First-principles data

formula & symmetry & case & method & remark & result \\
\hline
Ni$_2$LaP$_2$ & I4/mmm, tetragonal & S atom occupying a P lattice site, doped with 5.56% sulfur & LDA & - & DOS within ~0.4 eV of E$_F$ 0.574 states/eV per atom \\
Si$_4$GeC$_3$ & P$\bar{4}$3m, cubic & N atom occupying a C lattice site, doped with 16.7% nitrogen & revTPSS & - & DOS within ~0.4 eV of E$_F$ 0.076 states/eV per atom \\
Ti3CN2 & I4/mmm & neutral C vacancy, 30-atom cell & r2SCAN & - & DOS within ~0.4 eV of E$_F$ 0.384 states/eV per atom \\
CuAuSn & I4/mmm & neutral Au vacancy, 30-atom cell & LDA & - & DOS within ~0.4 eV of E$_F$ 0.317 states/eV per atom \\
MoN (molybdenum mononitride) & P31c, trigonal & neutral O at an interstitial site, 48-atom supercell & LDA & - & DOS within ~0.4 eV of E$_F$ 0.386 states/eV per atom \\
Ga$_2$NAs & R3m, rhombohedral & S atom occupying a N lattice site, doped with 25% sulfur & AM05 & - & DOS within ~0.4 eV of E$_F$ 0.160 states/eV per atom \\
Ni$_5$Te$_8$ & P$\bar{3}$m1, trigonal & I atom occupying a Te lattice site (3-fold site), doped with 6.25% iodine & PBE & - & DOS within ~0.4 eV of E$_F$ 0.625 states/eV per atom \\
C14 Laves phase Fe$_2$Nb & P6$_3$/mmc, hexagonal & - & LDA & doubtful & DOS within ~0.4 eV of E$_F$ 1.354 states/eV per atom; spin polarization near the Fermi level 0.44 %; largest on-site spin moment 0.612 μB \\
α-PtTi & - & neutral Ti on the Pt site, 32-atom supercell & r2SCAN & - & DOS within ~0.4 eV of E$_F$ 0.869 states/eV per atom \\
CuBe$_3$ & C2/m, monoclinic & - & PBEsol & - & DOS within ~0.4 eV of E$_F$ 0.143 states/eV per atom \\
TaTiSi$_4$ & Amm2, orthorhombic & neutral vacancy on the Si sublattice (site 2 of 4), 30-atom supercell & PBE & - & DOS within ~0.4 eV of E$_F$ 0.316 states/eV per atom \\
V$_2$TiHfO$_8$ & Cmm2, orthorhombic & - & r2SCAN & - & DOS within ~0.4 eV of E$_F$ 0.276 states/eV per atom; spin polarization near the Fermi level 99.42 %; largest on-site spin moment 1.071 μB \\